With optB86b-vdW, we obtain for CY3 (Immm) a crystallographic density D_x of 4.65 g cm⁻³, an energy above the lowest-energy combination of other phases of 57 meV atom⁻¹ and a Fermi-level density of states of 1.38 per eV per atom.
With r²SCAN, we obtain for C15b CaMgNi4 a crystallographic density D_x of 5.93 g cm⁻³, an energy above the lowest-energy combination of other phases of 7 meV atom⁻¹, a cohesion energy of 3.87 eV per atom and a Fermi-level density of states of 0.71 per eV per atom.
Calculations on pyrochlore holmium titanate with PBE0 yield a crystallographic density D_x of 7.06 g cm⁻³. As measured, it has a density of 6940 kg/m³.
Calculations on Cu2GeSe3TeZn (Cm) with r2SCAN+rVV10 yield a crystallographic density D_x of 5.75 g cm⁻³, an energy above the lowest-energy combination of other phases of 29 meV atom⁻¹ and a cohesion energy of 3.43 eV per atom.
Calculations on Fe3SiZr2 (Cmcm) with r²SCAN yield a crystallographic density D_x of 7.11 g cm⁻³, a cohesion energy of 5.44 eV per atom and a Fermi-level density of states of 0.701 per eV per atom.
With r²SCAN, we obtain for Co2LiS4 (Fd-3m) a crystallographic density D_x of 3.84 g cm⁻³, an energy above the lowest-energy combination of other phases of 71 meV atom⁻¹, a cohesion energy of 3.90 eV per atom and a Fermi-level density of states of 0.79 per eV per atom.
With r²SCAN, we obtain for Zr4Al3C6 (P63/mmc) a crystallographic density D_x of 5.36 g cm⁻³, an energy above the lowest-energy combination of other phases of -1 meV atom⁻¹, a cohesion energy of 6.83 eV per atom and a Fermi-level density of states of 0.07 per eV per atom.
With r2SCAN+rVV10, we obtain for H4N2TeZn (P21) a crystallographic density D_x of 3.66 g cm⁻³, an energy above the lowest-energy combination of other phases of 134 meV atom⁻¹ and a cohesion energy of 3.14 eV per atom.
Calculations on AlCo6Ti5 (Immm) with r²SCAN yield a crystallographic density D_x of 6.58 g cm⁻³, an energy above the lowest-energy combination of other phases of 9 meV atom⁻¹, a cohesion energy of 5.08 eV per atom and a Fermi-level density of states of 0.42 per eV per atom.
Calculations on Cu3Au-type MgPt3 with r²SCAN yield a crystallographic density D_x of 16.72 g cm⁻³, an energy above the lowest-energy combination of other phases of -45 meV atom⁻¹, a cohesion energy of 5.30 eV per atom and a Fermi-level density of states of 0.95 per eV per atom.
With r²SCAN, we obtain for As3Co2Mn3Rh (Amm2) a crystallographic density D_x of 8.14 g cm⁻³, an energy above the lowest-energy combination of other phases of 32 meV atom⁻¹, a cohesion energy of 4.05 eV per atom and a Fermi-level density of states of 0.36 per eV per atom.
With r2SCAN+rVV10, we obtain for In7NbSe20 (P1) a crystallographic density D_x of 5.22 g cm⁻³, an energy above the lowest-energy combination of other phases of 114 meV atom⁻¹ and a cohesion energy of 3.26 eV per atom.
Calculations on CeRbTe2 (R-3m) with PBEsol yield a crystallographic density D_x of 5.18 g cm⁻³ and an energy above the lowest-energy combination of other phases of -57 meV atom⁻¹.
Calculations on NO2Zr6 (Pnnm) with LDA yield a crystallographic density D_x of 7.18 g cm⁻³, an energy above the lowest-energy combination of other phases of 29 meV atom⁻¹ and a Fermi-level density of states of 0.58 per eV per atom.
With r²SCAN, we obtain for MoNbO4 (Cmmm) a crystallographic density D_x of 5.95 g cm⁻³, an energy above the lowest-energy combination of other phases of 57 meV atom⁻¹, a cohesion energy of 6.32 eV per atom and a Fermi-level density of states of 0.26 per eV per atom.
With PBEsol, we obtain for Fe4Ge8HoO28Y3 (P1) a crystallographic density D_x of 5.16 g cm⁻³ and an energy above the lowest-energy combination of other phases of 77 meV atom⁻¹.